First-principles data

Compound	Case	Functional	Remark	Result
reaction Hf(N(CH3)2)3(Cp)* → Hf(CH3NCH2)(N(CH3)2)2(Cp)* + H* on Si-terminated HfSi(210) (axes b < c < a)	-	harmonic transition-state theory on optB88-vdW//rev-vdW-DF2	the same calculation in rev-vdW-DF2 missed its lab check on barriers; DFT didn't follow the whole path	log10 of the forward rate coefficient in s⁻¹ at 200 °C 3.6; log10 of the forward rate coefficient in s⁻¹ at 300 °C 5.1; log10 of the forward rate coefficient in s⁻¹ at 400 °C 6.1; log10 kb (s⁻¹ per site, unit coverages) at 300 °C 3.1; log10 of the reactive sticking probability at 300 °C -0.8
the reaction MoOI2* → MoI2* + O* on Si-terminated Mo5Si3(110)	-	harmonic transition-state theory on RPBE//rev-vdW-DF2	the saddle has no imaginary mode on a rigid slab	log10 of the forward rate coefficient in s⁻¹ at 200 °C 12.3; log10 of the forward rate coefficient in s⁻¹ at 300 °C 12.4; log10 of the forward rate coefficient in s⁻¹ at 400 °C 12.5; log10 kb (s⁻¹ per site, unit coverages) at 300 °C 5.9
reaction Rh(acac)(cod)* → Rh(cod)* + acac* on Rh(211)	acac: acetylacetonate, cod: 1,5-cyclooctadiene	harmonic transition-state theory on RPBE//rev-vdW-DF2	the barrier may be too low, as DFT didn't follow the whole path	log10 of the forward rate coefficient in s⁻¹ at 200 °C 9.7; log10 of the forward rate coefficient in s⁻¹ at 300 °C 10.1; log10 of the forward rate coefficient in s⁻¹ at 400 °C 10.5; log10 kb (s⁻¹ per site, unit coverages) at 300 °C -1.9; log10 of the reactive sticking probability at 300 °C -7.1
reaction Mo((CH3)3CN)(N(CH3)2)* → Mo(N(CH3)2)* + (CH3)3CN* on Mo/Si-terminated tetragonal MoSi2(110)	-	harmonic transition-state theory on optB88-vdW//rev-vdW-DF2	the same calculation in rev-vdW-DF2 missed its lab check on barriers; no saddle, and the path may rise further	log10 of the forward rate coefficient in s⁻¹ at 200 °C 2.5; log10 of the forward rate coefficient in s⁻¹ at 300 °C 4.3; log10 of the forward rate coefficient in s⁻¹ at 400 °C 5.6; log10 kb (s⁻¹ per site, unit coverages) at 300 °C 6.6
the reaction CH3CH2OH* → CH2CH2OH* + H* on Mo(110) precovered with 1.8 CH2CHCHCH2 per nm²	1.12 nm² cell	harmonic transition-state theory on rev-vdW-DF2	this method missed its lab check on clean surfaces' barriers; the layer has a lower arrangement that the search missed	log10 of the forward rate coefficient in s⁻¹ at 200 °C 5.8; log10 of the forward rate coefficient in s⁻¹ at 300 °C 7.0; log10 of the forward rate coefficient in s⁻¹ at 400 °C 7.8; log10 kb (s⁻¹ per site, unit coverages) at 300 °C 1.7
the reaction CH3C(CH)CH2* → CH3CCH2* + CH* on Al/Cu-terminated η2-CuAl(001) (axes b < c < a)	-	harmonic transition-state theory on RPBE//rev-vdW-DF2	-	log10 of the forward rate coefficient in s⁻¹ at 200 °C -13.6; log10 of the forward rate coefficient in s⁻¹ at 300 °C -9.0; log10 of the forward rate coefficient in s⁻¹ at 400 °C -5.8; log10 kb (s⁻¹ per site, unit coverages) at 300 °C -1.8
decomposition of adsorbed CH2 to adsorbed CH and adsorbed H on silicon-terminated TaSi2(10-12) with 15.7 preadsorbed silicon atoms per square nanometer	1.53 nm² cell	harmonic transition-state theory on optB88-vdW//rev-vdW-DF2	the same calculation in rev-vdW-DF2 missed its lab check on clean surfaces' barriers; the layer has a lower arrangement that the search missed; the barrier may be too high, as the path starts above the reactants' lowest state; the surface itself rearranges; the layer is metastable; only an estimate, as no saddle converged	log10 of the forward rate coefficient in s⁻¹ at 200 °C -6.4; log10 of the forward rate coefficient in s⁻¹ at 300 °C -3.0; log10 of the forward rate coefficient in s⁻¹ at 400 °C -0.6
dissociation of adsorbed Hf(N(CH3)2)(NH2) into adsorbed Hf(NH2) and adsorbed N(CH3)2 on Hf/N-terminated HfN(100)	-	harmonic transition-state theory on optB88-vdW//rev-vdW-DF2	the same calculation in rev-vdW-DF2 missed its lab check on barriers	log10 of the forward rate coefficient in s⁻¹ at 200 °C -4.8; log10 of the forward rate coefficient in s⁻¹ at 300 °C -1.7; log10 of the forward rate coefficient in s⁻¹ at 400 °C 0.5; log10 kb (s⁻¹ per site, unit coverages) at 300 °C 7.5
the reaction CHCHCHCHC* + O* → CCHCHCHC* + OH* on Pt(111)	-	harmonic transition-state theory on r2SCAN+rVV10//rev-vdW-DF2	the same calculation in rev-vdW-DF2 missed its lab check on barriers	lg(kf/s⁻¹) at 200 °C, site-normalised, unit coverages -0.8; lg(kf/s⁻¹) at 300 °C, site-normalised, unit coverages 1.7; lg(kf/s⁻¹) at 400 °C, site-normalised, unit coverages 3.4; log10 kb (s⁻¹ per site, unit coverages) at 300 °C 0.7
the reaction cyclo[CCCHCHCH]* → CCHCHCHC* on Al/Cu-terminated θ-CuAl2(101)	-	harmonic transition-state theory on RPBE//rev-vdW-DF2	-	log10 of the forward rate coefficient in s⁻¹ at 200 °C -1.5; log10 of the forward rate coefficient in s⁻¹ at 300 °C 1.1; log10 of the forward rate coefficient in s⁻¹ at 400 °C 3.0; log10 of the reverse rate constant in s⁻¹ at 300 °C 10.8
surface dissociation step C2H6* + * → C2H5* + H* on Al/Ru-terminated RuAl(110)	-	harmonic transition-state theory on rev-vdW-DF2	this method missed its lab check on barriers	log10 of the forward rate coefficient in s⁻¹ at 200 °C 7.1; log10 of the forward rate coefficient in s⁻¹ at 300 °C 8.1; log10 of the forward rate coefficient in s⁻¹ at 400 °C 8.8; log10 kb (s⁻¹ per site, unit coverages) at 300 °C 6.7; log10 of the reactive sticking probability at 300 °C -3.5
Si3H8(ads) → SiH3SiH2(ads) + SiH3(ads) on the Si-terminated (111) surface of NiSi2 at a PF3 precoverage of 1.7 nm⁻²	1.15 nm² cell	harmonic transition-state theory on rev-vdW-DF2	this method missed its lab check on clean surfaces' barriers; only an estimate, as no saddle converged	log10 of the forward rate coefficient in s⁻¹ at 200 °C 3.4; log10 of the forward rate coefficient in s⁻¹ at 300 °C 4.9; log10 of the forward rate coefficient in s⁻¹ at 400 °C 5.9
reaction of adsorbed Ni(tmeda)Cl2 with adsorbed AlH(CH3)2 to give adsorbed Ni(tmeda)Cl and adsorbed AlH(CH3)2Cl on Al-terminated Ni2Al3(10-11)	tmeda: tetramethylethylenediamine	harmonic transition-state theory on optB88-vdW//rev-vdW-DF2	the same calculation in rev-vdW-DF2 missed its lab check on barriers; a lower path, on which other bonds change too, may exist; a much lower path may exist	lg(kf/s⁻¹) at 200 °C, site-normalised, unit coverages -0.9; lg(kf/s⁻¹) at 300 °C, site-normalised, unit coverages 1.5; lg(kf/s⁻¹) at 400 °C, site-normalised, unit coverages 3.2; log10 kb (s⁻¹ per site, unit coverages) at 300 °C -2.2
N2H4* decomposition to NH2NH* + H* over Ir(111) in the presence of coadsorbed ethylcyclopentadienyl (EtCp) at 1.2 nm⁻²	1.61 nm² cell	harmonic transition-state theory on rev-vdW-DF2	this method missed its lab check on clean surfaces' barriers	log10 of the forward rate coefficient in s⁻¹ at 200 °C 6.1; log10 of the forward rate coefficient in s⁻¹ at 300 °C 7.1; log10 of the forward rate coefficient in s⁻¹ at 400 °C 7.8; log10 kb (s⁻¹ per site, unit coverages) at 300 °C 6.0
the reaction NiCp2* → Ni(Cp)* + (Cp)* on Ni/Si-terminated NiSi(111) precovered with 5.2 CH3 per nm²	1.54 nm² cell	harmonic transition-state theory on r2SCAN+rVV10//rev-vdW-DF2	the same calculation in rev-vdW-DF2 missed its lab check on clean surfaces' barriers; a lower path, on which other bonds change too, may exist; DFT didn't follow the whole path; the saddle is mainly another motion than the bond's breaking; may be too fast, as any rise to the separated fragments isn't counted	log10 of the forward rate coefficient in s⁻¹ at 200 °C -5.3; log10 of the forward rate coefficient in s⁻¹ at 300 °C -2.1; log10 of the forward rate coefficient in s⁻¹ at 400 °C 0.2; base-10 logarithm of the reaction probability per incident gas molecule at 300 °C, if not blocked by the layer -18.6
the reaction SiH3Cl* → SiH3* + Cl* on Si-terminated PtSi(011) (axes b < a < c) precovered with 5.1 F per nm²	1.58 nm² cell	harmonic transition-state theory on optB88-vdW//rev-vdW-DF2	the same calculation in rev-vdW-DF2 missed its lab check on clean surfaces' barriers	log10 of the forward rate coefficient in s⁻¹ at 200 °C -4.1; log10 of the forward rate coefficient in s⁻¹ at 300 °C -1.4; log10 of the forward rate coefficient in s⁻¹ at 400 °C 0.5; base-10 logarithm of the reaction probability per incident gas molecule at 300 °C, if not blocked by the layer -13.1
surface reaction Mo(NH)(PF3)2(ads) → Mo(NH)(PF3)(ads) + PF3(ads) on Mo/N-terminated β-Mo2N(001)	-	harmonic transition-state theory on optB88-vdW//rev-vdW-DF2	the same calculation in rev-vdW-DF2 missed its lab check on barriers; only an estimate, as no saddle converged	log10 of the forward rate coefficient in s⁻¹ at 200 °C 8.2; log10 of the forward rate coefficient in s⁻¹ at 300 °C 9.0; log10 of the forward rate coefficient in s⁻¹ at 400 °C 9.6; log10 kb (s⁻¹ per site, unit coverages) at 300 °C 8.7
reaction CH3CH2CH2CH2* → CH3CH2CH2CH* + H* on Si-terminated ZrSi2(021) (axes c < a < b)	-	harmonic transition-state theory on rev-vdW-DF2	this method missed its lab check on barriers	log10 of the forward rate coefficient in s⁻¹ at 200 °C 3.4; log10 of the forward rate coefficient in s⁻¹ at 300 °C 5.1; log10 of the forward rate coefficient in s⁻¹ at 400 °C 6.4; log10 kb (s⁻¹ per site, unit coverages) at 300 °C 6.8
reaction SiH3Cl* → SiH3* + Cl* on Si-terminated CoSi2(111) precovered with 3.4 (EtCp) per nm²	1.49 nm² cell	harmonic transition-state theory on r2SCAN+rVV10//rev-vdW-DF2	the same calculation in rev-vdW-DF2 missed its lab check on clean surfaces' barriers; the layer has a lower arrangement that the search missed; no saddle, and the path may rise further	log10 of the forward rate coefficient in s⁻¹ at 200 °C -10.2; log10 of the forward rate coefficient in s⁻¹ at 300 °C -6.2; log10 of the forward rate coefficient in s⁻¹ at 400 °C -3.4; base-10 logarithm of the reaction probability per incident gas molecule at 300 °C, if not blocked by the layer -19.0
reaction H2* → 2 H* on Ru(0001) precovered with 1.9 hfac per nm²	1.59 nm² cell, hfac: hexafluoroacetylacetonate	harmonic transition-state theory on r2SCAN+rVV10//rev-vdW-DF2	the same calculation in rev-vdW-DF2 missed its lab check on clean surfaces' barriers	log10 of the forward rate coefficient in s⁻¹ at 200 °C 13.0; log10 of the forward rate coefficient in s⁻¹ at 300 °C 13.1; log10 of the forward rate coefficient in s⁻¹ at 400 °C 13.1; log10 kb (s⁻¹ per site, unit coverages) at 300 °C 5.5; base-10 logarithm of the reaction probability per incident gas molecule at 300 °C, if not blocked by the layer 0.0
reaction TiCpCl3* → Ti(cyclo[CCHCHCHCH])Cl3* + H* on Si-terminated C49-TiSi2(021) (axes a < c < b)	-	harmonic transition-state theory on r2SCAN+rVV10//rev-vdW-DF2	the same calculation in rev-vdW-DF2 missed its lab check on barriers; an adsorbed state has a lower form, perhaps behind a barrier; further bonds break past the saddle	log10 of the forward rate coefficient in s⁻¹ at 200 °C 2.1; log10 of the forward rate coefficient in s⁻¹ at 300 °C 3.8; log10 of the forward rate coefficient in s⁻¹ at 400 °C 5.0
the reaction Ni(CH2CHCH2)2* → Ni(CH2CHCH2)(CH2CHCH)* + H* on Al/Ni-terminated NiAl(110) precovered with 5.3 C2H5 per nm²	0.94 nm² cell	harmonic transition-state theory on RPBE//rev-vdW-DF2	the layer has a lower arrangement that the search missed; the layer rearranges into a higher form than its reference, and a lower one may exist; may be too fast, as any rise to the separated fragments isn't counted; the reactant is unbound in this method, so this means little	log10 of the forward rate coefficient in s⁻¹ at 200 °C -24.8; log10 of the forward rate coefficient in s⁻¹ at 300 °C -18.5; log10 of the forward rate coefficient in s⁻¹ at 400 °C -14.0
reaction CH3* → CH2* + H* on Ru/Si-terminated CsCl-type RuSi(110) precovered with 8.2 CH3 per nm²	0.97 nm² cell	harmonic transition-state theory on r2SCAN+rVV10//rev-vdW-DF2	the same calculation in rev-vdW-DF2 missed its lab check on clean surfaces' barriers; the surface itself rearranges; the layer rearranges into a higher form than its reference, and a lower one may exist	log10 of the forward rate coefficient in s⁻¹ at 200 °C 10.8; log10 of the forward rate coefficient in s⁻¹ at 300 °C 11.1; log10 of the forward rate coefficient in s⁻¹ at 400 °C 11.4; log10 kb (s⁻¹ per site, unit coverages) at 300 °C 10.3
ZrI2* + H* → ZrI* + HI* step on Al-terminated ZrAl3(110) with the D0₂₃ structure	-	harmonic transition-state theory on r2SCAN+rVV10//rev-vdW-DF2	the same calculation in rev-vdW-DF2 missed its lab check on barriers; the path's real top is probably higher; only an estimate, as no saddle converged	lg(kf/s⁻¹) at 200 °C, site-normalised, unit coverages -9.2; lg(kf/s⁻¹) at 300 °C, site-normalised, unit coverages -5.1; lg(kf/s⁻¹) at 400 °C, site-normalised, unit coverages -2.3; log10 kb (s⁻¹ per site, unit coverages) at 300 °C 13.1
elementary step SiH2I2* → SiH2I* + I* on CoSi(100) (Co/Si termination, Cl precoverage 8.5 nm⁻²)	1.17 nm² cell	harmonic transition-state theory on r2SCAN+rVV10//rev-vdW-DF2	the same calculation in rev-vdW-DF2 missed its lab check on clean surfaces' barriers; the surface itself rearranges; it may split as it lands; the saddle has no imaginary mode on a rigid slab; the layer rearranges into a higher form than its reference, and a lower one may exist; the barrier may be too low, as DFT didn't follow the whole path; the slab's lower magnetic state isn't used	log10 of the forward rate coefficient in s⁻¹ at 200 °C -14.9; log10 of the forward rate coefficient in s⁻¹ at 300 °C -10.4; log10 of the forward rate coefficient in s⁻¹ at 400 °C -7.2
splitting of surface-bound Si2H6 into adsorbed SiH3SiH2 and one hydrogen adatom on the silicon-terminated (10-12) face of NbSi2 precovered with 16.3 fluorine atoms per square nanometer	1.53 nm² cell	harmonic transition-state theory on r2SCAN+rVV10//rev-vdW-DF2	the same calculation in rev-vdW-DF2 missed its lab check on clean surfaces' barriers; the surface itself rearranges; it may split as it lands; the layer has a lower arrangement that the search missed; the layer rearranges into a higher form than its reference, and a lower one may exist; may include a further rebuilding of the surface	log10 of the forward rate coefficient in s⁻¹ at 200 °C -5.8; log10 of the forward rate coefficient in s⁻¹ at 300 °C -2.8; log10 of the forward rate coefficient in s⁻¹ at 400 °C -0.6
dissociation of adsorbed IrF6 into adsorbed IrF5 and F on C2H5-precovered Al/Ir-terminated IrAl(110) (3.9 C2H5/nm²)	1.02 nm² cell	harmonic transition-state theory on optB88-vdW//rev-vdW-DF2	the same calculation in rev-vdW-DF2 missed its lab check on clean surfaces' barriers; may be too fast, as any rise to the separated fragments isn't counted	log10 of the forward rate coefficient in s⁻¹ at 200 °C 12.3; log10 of the forward rate coefficient in s⁻¹ at 300 °C 12.4; log10 of the forward rate coefficient in s⁻¹ at 400 °C 12.4; base-10 logarithm of the reaction probability per incident gas molecule at 300 °C, if not blocked by the layer 0.0
reaction Si3H8* → SiH3SiH2* + SiH3* on Si-terminated IrSi(011) (axes b < a < c) precovered with 8.9 Cl per nm²	1.57 nm² cell	harmonic transition-state theory on r2SCAN+rVV10//rev-vdW-DF2	the same calculation in rev-vdW-DF2 missed its lab check on clean surfaces' barriers; only an estimate, as no saddle converged	log10 of the forward rate coefficient in s⁻¹ at 200 °C -15.7; log10 of the forward rate coefficient in s⁻¹ at 300 °C -10.6; log10 of the forward rate coefficient in s⁻¹ at 400 °C -6.9; log10 kb (s⁻¹ per site, unit coverages) at 300 °C -30.7; base-10 logarithm of the reaction probability per incident gas molecule at 300 °C, if not blocked by the layer -23.9
reaction TiCpCl3* → Ti(cyclo[CCHCHCHCH])Cl3* + H* on Al-terminated Al3Ti(110) precovered with 17.1 H per nm²	1.4 nm² cell	harmonic transition-state theory on rev-vdW-DF2	this method missed its lab check on clean surfaces' barriers; the layer rearranges into a higher form than its reference, and a lower one may exist; the surface itself rearranges; the search may have missed a lower arrangement of the layer; may be too fast, as any rise to the separated fragments isn't counted	log10 of the forward rate coefficient in s⁻¹ at 200 °C 2.0; log10 of the forward rate coefficient in s⁻¹ at 300 °C 3.9; log10 of the forward rate coefficient in s⁻¹ at 400 °C 5.3
the reaction Ti(N(CH3)2)2Cl2* → Ti(CH3NCH2)(N(CH3)2)Cl2* + H* on Al-terminated γ-TiAl(110) precovered with 5.8 C2H5 per nm²	1.37 nm² cell	harmonic transition-state theory on r2SCAN+rVV10//rev-vdW-DF2	the same calculation in rev-vdW-DF2 missed its lab check on clean surfaces' barriers; the surface itself rearranges; the energy of spin polarization is rev-vdW-DF2's; may include a further rebuilding of the surface; the slab's lower magnetic state isn't used; may be too fast, as any rise to the separated fragments isn't counted	log10 of the forward rate coefficient in s⁻¹ at 200 °C -8.6; log10 of the forward rate coefficient in s⁻¹ at 300 °C -5.0; log10 of the forward rate coefficient in s⁻¹ at 400 °C -2.4; base-10 logarithm of the reaction probability per incident gas molecule at 300 °C, if not blocked by the layer -17.8
reaction Ti(N(CH3)2)Cl* → TiCl* + N(CH3)2* on Si/Ti-terminated Ti5Si3(0001)	-	harmonic transition-state theory on rev-vdW-DF2	this method missed its lab check on barriers; the program warned about an electronic state	log10 of the forward rate coefficient in s⁻¹ at 200 °C 6.9; log10 of the forward rate coefficient in s⁻¹ at 300 °C 7.9; log10 of the forward rate coefficient in s⁻¹ at 400 °C 8.6; log10 kb (s⁻¹ per site, unit coverages) at 300 °C 8.1
the reaction NiCl2* + Si* → NiCl* + SiCl* on Ni-terminated δ-Ni2Si(100) (axes b < a < c) precovered with 13.4 Si per nm²	1.05 nm² cell	harmonic transition-state theory on RPBE//rev-vdW-DF2	the surface itself rearranges; it may split as it lands; the barrier may be too low, as DFT didn't follow the whole path; may be too fast, as any rise to the separated fragments isn't counted	lg(kf/s⁻¹) at 200 °C, site-normalised, unit coverages 8.5; lg(kf/s⁻¹) at 300 °C, site-normalised, unit coverages 9.2; lg(kf/s⁻¹) at 400 °C, site-normalised, unit coverages 9.6